r2SCAN + T-matrix and Boltzmann transport run on ZnInGaO4 in R3m, vanadium-for-zinc substitution, ordered configuration, +1 charge state, 2 unpaired spins, carrier scattering excluded, defect density 1e20 cm⁻³ (remark: this method missed its lab check on dopants that give free carriers; the defect's scattering is probably a little low; leaves out scattering by the defect's spin or reorientation; the real, disordered material conducts heat much less well) finished: average defect scattering rate of 0.5 THz phonons from the force-constant difference alone = 0.0014 ns⁻¹, average defect scattering rate of 1 THz phonons from the force-constant difference alone = 0.034 ns⁻¹, average defect scattering rate of 1.5 THz phonons from the force-constant difference alone = 0.31 ns⁻¹, average defect scattering rate of 2 THz phonons from the force-constant difference alone = 1.1 ns⁻¹, average defect scattering rate of 3 THz phonons from the force-constant difference alone = 19 ns⁻¹, average defect scattering rate of 4 THz phonons from the force-constant difference alone = 15 ns⁻¹
transition-state theory on rev-vdW-DF2//r2SCAN+rVV10 run on α-cristobalite SiO2(101) with 4.9 single silanols per nm², reaction O-Ti(C5Me5)(OMe)2* + O3 → O-Ti(OMe)2(C5Me5O3)* (oxidant's insertion; following O-H* + Ti(C5Me5)(OMe)3 → O-Ti(C5Me5)(OMe)2* + MeOH; the grafted Ti is bonded to one O of the surface), 1.63 nm² cell (remark: not checked against measurements; its electronic state is in doubt; one determinant describes ozone poorly) finished: decadic logarithm of the rate per available site in 1/s, from the gas phase over the barrier, at 1 Torr and 100 °C = 1.2, decadic logarithm of the rate per available site in 1/s, from the gas phase over the barrier, at 1 Torr and 200 °C = 1.3, decadic logarithm of the rate per available site in 1/s, from the gas phase over the barrier, at 1 Torr and 300 °C = 1.4, decadic logarithm of the rate per available site in 1/s, from the gas phase over the barrier, at 1 Torr and 400 °C = 1.5, log10 k_ads→TS (k in s⁻¹) at 100 °C = 7.0, log10 k_ads→TS (k in s⁻¹) at 200 °C = 8.0
rev-vdW-DF2 run on the reaction MoO2Br2* → MoOBr2* + O* on Si-terminated tetragonal MoSi2(112) precovered with 19.4 Mo per nm², 1.24 nm² cell (remark: this method missed its lab check on clean surfaces' barriers; the barrier may be far too high, as the path may not begin at the reactant's lowest pose; the clean surface's value is doubtful) finished: transition-state energy relative to that on the clean surface, both referenced to the gas phase = -3.78 eV
LAK on r2SCAN geometries run on amorphous In-Ga-Zn-O (In:Ga:Zn = 1:1:2), O atom (neighbours Zn at 1.95 Å (which has 4 O), In at 2.16 Å (5 O), In at 2.17 Å (5 O); 3.26 Å from the defect) at an O vacancy with one H 3.6 Å away (charge 0; as H on metal; the missing O was bonded to 1 In, 1 Ga and 2 Zn; the metals nearest to the vacant site are In at 2.0 Å, In at 2.0 Å, Zn at 2.1 Å, Ga at 2.6 Å and Zn at 3.3 Å) (remark: not checked against measurements; a learned potential made the glass; it may ionize in a larger cell; this form is never the stable one in HSE06) finished: one-third of the trace of the ¹⁷O hyperfine tensor = -80.0 MHz, ¹⁷O hyperfine principal value (smallest in magnitude) = -72.0 MHz, intermediate-magnitude ¹⁷O A-tensor principal component = -72.0 MHz, principal ¹⁷O hyperfine coupling constant of largest magnitude = -96.0 MHz
DFT-r2SCAN run on a-GaZnO (Ga:Zn = 2:1), O atom (bonded to 3 Ga at 1.86 to 1.94 Å), sample 3, generated by quenching, no defect introduced (remark: such values missed their lab check; a learned potential made the glass) finished: ¹⁷O quadrupole coupling constant (C_Q) = 6.40 MHz, asymmetry parameter of the nuclear quadrupole interaction = 0.21
ωB97X-D3(BJ) run on gas-phase formation of Hf(C2H5)I3 and Zn(C2H5)I from HfI4 and Zn(C2H5)2 via ligand exchange finished: new Hf–C bond length in the first product = 2.15 Å, Mayer bond order (MBO) of the newly formed Hf–C bond in the first product = 1.07, partial atomic charge (Hirshfeld) on Hf in product 1 = 0.46 e, newly formed Zn–I bond distance in product 2 = 2.42 Å, Zn–I Mayer bond order in the second product (new bond) = 1.10, q_Hirshfeld(Zn) in product 2 = 0.45 e
DFT-PBEsol run on adsorbed manganese cluster of 3 atoms on clean GaAs(110), lowest-energy structure found, unreacted with the surface (remark: the same calculation in r2SCAN+rVV10 missed its lab check; an atom lies within the surface; rests on an intact structure that is metastable against reacting with the surface) finished: binding energy per atom relative to isolated adatoms (positive = bound) = 0.36 eV, cluster binding energy per atom with respect to atoms in vacuum (> 0 if bound) = 2.96 eV
r2SCAN+rVV10//rev-vdW-DF2 run on elementary step NbF5* → NbF4* + F* on the Si termination of NbSi2(10-12) at 7.8 nm⁻² Cl precoverage, A = 1.53 nm² (remark: the same calculation in rev-vdW-DF2 missed its lab check on clean surfaces' barriers; the surface itself rearranges; the layer rearranges into a lower form than its reference; the layer has a lower arrangement that the search missed; counts from the reactant's rearranged layer) finished: reaction barrier measured from the adsorbed reactant = 0.27 eV